At the r2SCAN+rVV10 level, triclinic sodium neptunium tin chloride NaNpSn$_2$Cl$_8$ (space group P$\bar{1}$) shows an on-site magnetic moment m_Np of 3.68 Bohr magnetons.
According to r²SCAN, the 121Sb Mössbauer spectrum of Sr2Pd5Cu2Sb (space group P4/mbm) has a δ(Sb) relative to InSb of 0.89 mm/s, an antimony nuclear quadrupole coupling e²Qq of -6.37 mm/s, a principal EFG component V$_{zz}$ at the Sb site of 14.5 ×10²¹ V/m² and an EFG asymmetry parameter η at the Sb site of 0.00.